Calculated properties

## amorphous In-Ga oxide (In:Ga = 2:1), In atom (bonded to 6 O at 2.04 to 2.38 Å), defect-free, quenched sample 8
LAK on r²SCAN geometries results
remark: such values missed their lab check, which had only other elements; a learned potential made the glass; the sign means little, as η is near 1
quadrupole coupling C_Q of ¹¹⁵In: -225 MHz

## amorphous In-Zn oxide (In:Zn = 5:1), In atom (bonded to 5 O; 2.86 Å from the defect) at interstitial H (charge -1; as H on metal; nearest metals In at 1.9 Å, In at 2.0 Å, In at 2.9 Å, Zn at 3.1 Å and Zn at 3.4 Å)
HSE06 on r²SCAN geometries results
remark: such values missed their lab check, which had only other elements; a learned potential made the glass; usually not the lowest form at this charge
quadrupole coupling C_Q of ¹¹⁵In: 289 MHz

## a-InGaZnO4 model prepared by cooling at 3 K/ps, In atom (bonded to 5 O; 2.63 Å from the defect) at interstitial H (charge -1; as a hydroxyl; nearest metals Ga at 2.3 Å, Zn at 2.4 Å, Zn at 2.5 Å, Zn at 2.6 Å and In at 2.6 Å)
DFT-r2SCAN results
remark: such values missed their lab check, which had only other elements; a learned potential made the glass; it may ionize in a larger cell; metals trap two of the electrons, and in HSE06 such forms are almost never as stable as charge +1
quadrupole coupling C_Q of ¹¹⁵In: -215 MHz
field-gradient asymmetry η: 0.50

## In-Zn-O in the amorphous phase (In:Zn at. ratio 2:1), In atom (bonded to 6 O; 3.11 Å from the defect) at interstitial H (charge -1; as H on metal; nearest metals In at 1.9 Å, In at 1.9 Å, In at 2.5 Å, In at 3.1 Å and In at 3.4 Å)
DFT-r2SCAN results
remark: such values missed their lab check, which had only other elements; a learned potential made the glass; the structure isn't a minimum in HSE06; usually not the lowest form at this charge; includes a lasting rearrangement of the glass
quadrupole coupling C_Q of ¹¹⁵In: 194 MHz
field-gradient asymmetry η: 0.20

## amorphous In-Ga-Zn oxide (In:Ga:Zn = 4:1:1), In atom (bonded to 5 O; 3.23 Å from the defect) at an O vacancy with one H 2.9 Å away (charge -1; as H on metal; the missing O was bonded to 3 In and 1 Zn; the metals nearest to the vacant site are In at 1.9 Å, In at 2.1 Å, Zn at 2.2 Å, In at 2.2 Å and In at 3.6 Å)
DFT-r2SCAN results
remark: such values missed their lab check, which had only other elements; a learned potential made the glass; it may ionize in a larger cell; metals trap two of the electrons, and in HSE06 such forms are almost never as stable as charge +1; the sign means little, as η is near 1
quadrupole coupling C_Q of ¹¹⁵In: 273 MHz
field-gradient asymmetry η: 0.93

## a-In–Ga–Zn–O with cation ratio In:Ga:Zn = 2:1:3, In atom (neighbours O at 2.02, 2.03, 2.18, 2.22 and 2.28 Å; nearest metal In at 3.23 Å; 2.66 Å from the defect) at interstitial H (charge +1; as a hydroxyl; nearest metals Zn at 2.4 Å, In at 2.7 Å, In at 2.7 Å, Zn at 2.9 Å and Zn at 3.0 Å)
HSE06 on r²SCAN geometries results
remark: such values missed their lab check, which had only other elements; a learned potential made the glass; the sign means little, as η is near 1
quadrupole coupling C_Q of ¹¹⁵In: -252 MHz
field-gradient asymmetry η: 0.93

## In-Zn-O in the amorphous phase (In:Zn at. ratio 1:3), In atom (bonded to 6 O at 2.14 to 2.32 Å), defect-free, quenched sample 7
LAK on r²SCAN geometries results
remark: such values missed their lab check, which had only other elements; a learned potential made the glass
quadrupole coupling C_Q of ¹¹⁵In: 85 MHz

## a-In–Ga–Zn–O with cation ratio In:Ga:Zn = 2:1:2, In atom (bonded to 6 O; to 5 O without the defect; 3.84 Å from the defect) at an O vacancy holding one H (charge -1; as H on metal; the missing O was bonded to 3 In and 1 Zn; nearest metals In at 1.8 Å, In at 2.2 Å, Zn at 2.2 Å, In at 2.3 Å and Zn at 3.7 Å)
DFT-r2SCAN results
remark: such values missed their lab check, which had only other elements; a learned potential made the glass; it may ionize in a larger cell; metals trap two of the electrons, and in HSE06 such forms are almost never as stable as charge +1
quadrupole coupling C_Q of ¹¹⁵In: -272 MHz
field-gradient asymmetry η: 0.88

## a-In–Ga–Zn–O with cation ratio In:Ga:Zn = 5:1:6, In atom (bonded to 5 O and 1 H; to 6 O without the defect; 1.81 Å from the defect) at an O vacancy holding one H (charge -1; as H on metal; the missing O was bonded to 2 In and 2 Zn; nearest metals Zn at 2.0 Å, In at 2.0 Å, Zn at 2.2 Å, In at 2.4 Å and Zn at 3.1 Å)
LAK on r²SCAN geometries results
remark: such values missed their lab check, which had only other elements; a learned potential made the glass; it may ionize in a larger cell; metals trap two of the electrons, and in HSE06 such forms are almost never as stable as charge +1
quadrupole coupling C_Q of ¹¹⁵In: -322 MHz

## amorphous In-Ga-Zn oxide (In:Ga:Zn = 1:4:1), In atom (bonded to 6 O at 2.09 to 2.33 Å), defect-free, quenched sample 5
r²SCAN with semicore states results
remark: such values missed their lab check, which had only other elements; a learned potential made the glass; the sign means little, as η is near 1
quadrupole coupling C_Q of ¹¹⁵In: -177 MHz

## amorphous In-Ga-Zn oxide (In:Ga:Zn = 5:1:3), In atom (bonded to 5 O and 1 H; to 5 O without the defect; 1.96 Å from the defect) at interstitial H (charge -1; as H on metal; nearest metals In at 2.0 Å, In at 2.0 Å, Zn at 2.6 Å, Zn at 3.0 Å and Ga at 3.2 Å)
DFT-r2SCAN results
remark: such values missed their lab check, which had only other elements; a learned potential made the glass; usually not the lowest form at this charge
quadrupole coupling C_Q of ¹¹⁵In: 155 MHz
field-gradient asymmetry η: 0.85

## amorphous In-Ga oxide (In:Ga = 1:1), In atom (bonded to 5 O; 3.57 Å from the defect) at an O vacancy (charge 0; the missing O was bonded to 1 In and 2 Ga; nearest metals Ga at 1.4 Å, In at 1.9 Å, Ga at 2.2 Å, In at 3.6 Å and Ga at 3.7 Å)
DFT-r2SCAN results
remark: such values missed their lab check, which had only other elements; a learned potential made the glass
quadrupole coupling C_Q of ¹¹⁵In: -251 MHz
field-gradient asymmetry η: 0.60

## In-Ga-O in the amorphous phase (In:Ga at. ratio 3:1), In atom (neighbours O at 2.11, 2.12, 2.14, 2.17, 2.21 and 2.57 Å; nearest metal In at 3.22 Å; 2.6 Å from the defect) at interstitial H (charge +1; as a hydroxyl; nearest metals Ga at 2.4 Å, In at 2.6 Å, In at 2.7 Å, In at 2.8 Å and In at 3.1 Å)
DFT-r2SCAN results
remark: such values missed their lab check, which had only other elements; a learned potential made the glass
quadrupole coupling C_Q of ¹¹⁵In: -144 MHz
field-gradient asymmetry η: 0.40

## amorphous In-Ga-Zn oxide (In:Ga:Zn = 2:1:1), In atom (with a share of the trapped electrons; neighbours O at 2.19, 2.23, 2.25 and 2.26 Å; nearest metal Ga at 2.61 Å; 1.61 Å from the defect) at an O vacancy (charge 0; the missing O was bonded to 1 In and 2 Ga; nearest metals In at 1.6 Å, Ga at 1.7 Å, Ga at 2.2 Å, Zn at 3.4 Å and Zn at 3.5 Å)
DFT-r2SCAN results
remark: such values missed their lab check, which had only other elements; a learned potential made the glass
quadrupole coupling C_Q of ¹¹⁵In: 242 MHz
field-gradient asymmetry η: 0.72

## amorphous In-Ga-Zn oxide (In:Ga:Zn = 10:1:1), In atom (bonded to 5 O at 2.06 to 2.26 Å), defect-free, quenched sample 7
r²SCAN with semicore states results
remark: such values missed their lab check, which had only other elements; a learned potential made the glass; the sign means little, as η is near 1
quadrupole coupling C_Q of ¹¹⁵In: 232 MHz

## In-Ga-O in the amorphous phase (In:Ga at. ratio 1:2), In atom (bonded to 4 O; to 6 O without the defect; 3.30 Å from the defect) at interstitial H (charge -1; as a hydroxyl; nearest metals Ga at 2.5 Å, In at 2.6 Å, Ga at 2.8 Å, In at 2.9 Å and Ga at 2.9 Å)
HSE06 on r²SCAN geometries results
remark: such values missed their lab check, which had only other elements; a learned potential made the glass; metals trap two of the electrons, and in HSE06 such forms are almost never as stable as charge +1; includes a lasting rearrangement of the glass
quadrupole coupling C_Q of ¹¹⁵In: -352 MHz